According to DFT-r2SCAN, AlIrSc [P$\bar{6}$2m, No. 189] has a mean interband ε″ (800–2500 nm) of 40. According to DFT-r2SCAN, AgBa$_{5}$ [P4/mmm, No. 123] has a Ba 5p PDOS per atom integrated over occupied states of 6.0, an occupied Ba 5p band centre relative to E$_{F}$ of -14.64 eV, an Ag 4d PDOS per atom integrated over occupied states of 9.9 and an occupied Ag 4d band centre relative to E$_{F}$ of -4.70 eV.